Compound & Space group & Theory & Remark & Highest zone-center phonon frequency [cm⁻¹] \\
\hline
rhombohedral ZrSrO₃ & #160 & PBEsol & without LO-TO splitting & 574 \\